orthorhombic Cs3Fe2Te4F (Imm2)
functional: r²SCAN+rVV10
enthalpy of formation: -1.0 eV per atom

hexagonal Th2IrSi3 (thorium iridium silicide) (P6/mmm)
functional: DFT (r2SCAN)
enthalpy of formation: -1.0 eV per atom